{"formula": "In4Ge(PF6)4BrF", "sg": "P1", "case": "gap: G0W0", "xc": "G0W0 from r2SCAN", "theoretical G0W0 direct quasiparticle gap [eV]": 7.63}
{"formula": "KNdTi2O6", "sg": "Fm-3m", "case": "gap: G0W0", "xc": "G0W0 from r2SCAN", "remark": "4f levels left out", "theoretical G0W0 direct quasiparticle gap [eV]": 3.43}
{"formula": "CaGe2O5", "sg": "P-1", "xc": "G0W0 from r2SCAN", "theoretical G0W0 direct quasiparticle gap [eV]": 5.61}
{"formula": "(C2H6)(CH4)(HCl)2(PCl2F)", "sg": "P-1", "xc": "G0W0 from r2SCAN", "theoretical G0W0 direct quasiparticle gap [eV]": 8.35}
{"formula": "Ba4BiSb3O12", "sg": "R-3", "xc": "G0W0 from r2SCAN", "remark": "may be a smaller cell's indirect gap", "theoretical G0W0 direct quasiparticle gap [eV]": 2.41}
{"formula": "NaNO", "sg": "P21/c", "xc": "G0W0 from r2SCAN", "theoretical G0W0 direct quasiparticle gap [eV]": 7.04}
{"formula": "Nd2AlTiO5N", "sg": "P21/m", "case": "gap: G0W0", "xc": "G0W0 from r2SCAN", "remark": "4f levels left out", "theoretical G0W0 direct quasiparticle gap [eV]": 3.42}
{"formula": "NaZn2(HPO4)(PO4)", "sg": "P-1", "xc": "G0W0 from r2SCAN", "theoretical G0W0 direct quasiparticle gap [eV]": 7.79}
{"formula": "K10Ge(PO4)4", "sg": "P1", "case": "gap: G0W0", "xc": "G0W0 from r2SCAN", "theoretical G0W0 direct quasiparticle gap [eV]": 7.27}
{"formula": "AlH2SICl2", "sg": "P21", "case": "gap: G0W0", "xc": "G0W0 from r2SCAN", "theoretical G0W0 direct quasiparticle gap [eV]": 7.10}
{"formula": "NaTeO3", "sg": "R3", "case": "gap: G0W0", "xc": "G0W0 from r2SCAN", "theoretical G0W0 direct quasiparticle gap [eV]": 2.68}
{"formula": "Sc2Ge2O7", "sg": "P43212", "case": "gap: G0W0", "xc": "G0W0 from r2SCAN", "theoretical G0W0 direct quasiparticle gap [eV]": 6.73}
{"formula": "K2P2TeO8", "sg": "P4bm", "case": "gap: G0W0", "xc": "G0W0 from r2SCAN", "theoretical G0W0 direct quasiparticle gap [eV]": 7.29}
{"formula": "paraelectric LiNbO3", "xc": "G0W0 from r2SCAN", "theoretical G0W0 direct quasiparticle gap [eV]": 4.26}
{"formula": "BaTiF6", "sg": "R-3m", "case": "gap: G0W0", "xc": "G0W0 from r2SCAN", "theoretical G0W0 direct quasiparticle gap [eV]": 8.81}
{"formula": "SrI2·6H2O", "sg": "P321", "case": "gap: G0W0", "xc": "G0W0 from r2SCAN", "theoretical G0W0 direct quasiparticle gap [eV]": 6.06}
{"formula": "YScO2(O2)", "sg": "Cm", "xc": "G0W0 from r2SCAN", "theoretical G0W0 direct quasiparticle gap [eV]": 6.35}
{"formula": "BiHfTi2O8", "sg": "P-42m", "case": "gap: G0W0", "xc": "G0W0 from r2SCAN", "theoretical G0W0 direct quasiparticle gap [eV]": 1.56}
{"formula": "RbTeO3", "sg": "C2/c", "case": "gap: G0W0", "xc": "G0W0 from r2SCAN", "theoretical G0W0 direct quasiparticle gap [eV]": 2.32}
{"formula": "SrO2", "sg": "Pa-3", "case": "gap: G0W0", "xc": "G0W0 from r2SCAN", "theoretical G0W0 direct quasiparticle gap [eV]": 6.51}
{"formula": "rhombohedral BaBiO3", "xc": "G0W0 from r2SCAN", "theoretical G0W0 direct quasiparticle gap [eV]": 1.83}
{"formula": "Ca3Zr2O7", "sg": "Cmcm", "xc": "G0W0 from r2SCAN", "theoretical G0W0 direct quasiparticle gap [eV]": 5.77}
{"formula": "NdYIn2O6", "sg": "P31m", "case": "gap: G0W0", "xc": "G0W0 from r2SCAN", "remark": "4f levels left out", "theoretical G0W0 direct quasiparticle gap [eV]": 4.27}